Computed values

Formula  Space group  Case  Functional  Remark  Result
Al₂PAs  R3m, no. 160  (112̄0) surface plane, film thickness 5.9 Å  r2SCAN  -  electron affinity 5.13 eV
GeSi2C2Sn  P3m1  Al substituting for Si (next to 4 C), 1 in 8  PBEsol  doubtful  density of states within about 0.4 eV of the Fermi level 0.085 states/eV per atom
TiCo₂Hg  Fm3̄m, no. 225  (110) surface plane, film thickness 6.4 Å  PBE  -  mean distance to the nearest neighbour 2.469 Å; distance between the film's outermost nuclei 5.296 Å; shortest distance between two atoms 2.376 Å
BiSbSeTe₂  R3m, no. 160  two-dimensional crystal, 1-layer slab  PBE+D3(BJ)  -  formation energy -0.11 eV/atom
SnPt2S2TeSe3  -  sheet  r2SCAN  doubtful  electron affinity 4.17 eV
3R-MoS2  R3m  sheet, 3 layers  LDA  -  theoretical band gap 0.95 eV
In₂Ga₂As₃N  Fmm2, no. 42  -  revPBE  -  theoretical band gap 0.00 eV
rock-salt ScS  Fm-3m  (110) surface, 14.6 Å film  PET-OMat-S (machine-learned potential)  -  surface energy 0.95 J/m2